First-principles data

Formula; Symmetry; System; Method; Remark; net spin moment [Bohr magnetons per atom]
MnCd2S3; P63mc, #186; (11-20) biaxial strain, ε = +2%; WC; not the ground state; 0.8